DFT results

gaseous Se(tBu)2, name: bis(tert-butyl)selenium
functional: ωB97M-V//ωB97X-D3(BJ)
Se 4p character of the vertically ionized orbital: 92 %
root-mean-square radius of the orbital emptied on vertical ionisation: 1.6 Å